First-principles data

Crystal; Symmetry; Functional; Remark; Average electron effective mass [mₑ]
tetragonal Pb4HgS5; I4/mmm; r2SCAN meta-GGA; doubtful: the gap is so narrow that the bands may be inverted; 0.22
rhombohedral cadmium aluminate; R3m; DFT (PBEsol); -; 0.33